When Hf2Fe3Ru (space group P63/mmc) is calculated with r²SCAN, the formation energy from the elements is -0.31 eV atom⁻¹.

We ran r²SCAN on ZrMn$_{11}$B (space group P1) and found that its formation energy from the elements is 0.01 eV atom⁻¹.

We ran r²SCAN on Ba$_2$Pt$_4$Sn$_3$Ge (space group P$\bar{4}$m2) and found that its formation energy from the elements is -0.82 eV atom⁻¹.

We ran r²SCAN on MgAg6Al2 (space group P42/mnm) and found that its formation energy from the elements is -0.07 eV atom⁻¹.

When Tl3Cr2SbSe6 (space group C2/m) is calculated with r2SCAN+rVV10, the formation energy from the elements is -0.59 eV atom⁻¹.

When RbCr3S3 (space group P63/m) is calculated with r²SCAN, the formation energy from the elements is -0.99 eV atom⁻¹.

When AgGeSbO$_5$ (space group C2/c) is calculated with r²SCAN, the formation energy from the elements is -1.38 eV atom⁻¹.

We ran r²SCAN on MgTiCo2 (space group P4/mmm) and found that its formation energy from the elements is -0.17 eV atom⁻¹.

When NbOs$_2$Ir (space group P4/mmm) is calculated with r²SCAN, the formation energy from the elements is -0.30 eV atom⁻¹.

We ran r²SCAN on NiPd$_2$Zn$_5$ (space group I4/mmm) and found that its formation energy from the elements is -0.34 eV atom⁻¹.

When Ca$_2$Pd$_2$Zn (space group Immm) is calculated with r²SCAN, the formation energy from the elements is -0.70 eV atom⁻¹.

When BaNiSi$_2$ (space group Pmmn) is calculated with r²SCAN, the formation energy from the elements is -0.57 eV atom⁻¹.

When Mg2CuSi (space group Amm2) is calculated with r²SCAN, the formation energy from the elements is -0.08 eV atom⁻¹.

When SmCoSi$_3$ (space group I4mm) is calculated with r²SCAN, the formation energy from the elements is -0.63 eV atom⁻¹.

We ran r²SCAN on BaPd$_2$InGe (space group P4/nmm) and found that its formation energy from the elements is -0.70 eV atom⁻¹.

When Li$_4$CuWO$_6$ (space group C2) is calculated with r²SCAN, the formation energy from the elements is -2.06 eV atom⁻¹.

When Ca$_2$BiSnO$_6$ (space group R3) is calculated with r²SCAN, the formation energy from the elements is -2.19 eV atom⁻¹.

We ran r²SCAN on Pb(OH)At (space group Pnma) and found that its formation energy from the elements is -0.97 eV atom⁻¹.

When Ni6Ga2H (space group Fm-3m) is calculated with r²SCAN, the formation energy from the elements is -0.29 eV atom⁻¹.

When Na3La2CeTe6 (space group C2/m) is calculated with r2SCAN+rVV10, the formation energy from the elements is -1.62 eV atom⁻¹.

When SrPd$_8$P$_2$ (space group C2/m) is calculated with r²SCAN, the formation energy from the elements is -0.61 eV atom⁻¹.

When Na$_2$LiCrCl$_6$ (space group R3) is calculated with r2SCAN+U, the formation energy from the elements is -1.79 eV atom⁻¹.

When YAu$_3$ (space group Fm$\bar{3}$m) is calculated with r²SCAN, the formation energy from the elements is -0.70 eV atom⁻¹.

We ran r2SCAN+U on Ba3ZnMo2O9 (space group C2) and found that its formation energy from the elements is -2.58 eV atom⁻¹.